{"formula": "LiCu2Ge", "sg": "No. 225", "xc": "r2SCAN, for the best-conducting or the mean polarisation", "energy of the lowest plasmon for the best-conducting or the mean polarisation [eV]": 2.12}